Computed values

1. C54 TiSi2 (space group Fddd), Li substituting for Ti, 8.33% Li: r²SCAN-L mean density of states in a window of roughly ±0.4 eV centred on EF 0.388 states/eV per atom
2. InGaSb2 (space group C222), neutral Ga vacancy (site 1 of 2), 36-atom cell: r²SCAN+rVV10 mean density of states in a window of roughly ±0.4 eV centred on EF 0.395 states/eV per atom